Calculated properties

| Formula | Space group | Method | Mean electron mass [electron masses] |
|---|---|---|---|
| AuS2I | C222_1 | r²SCAN+D3(BJ) | 0.44 |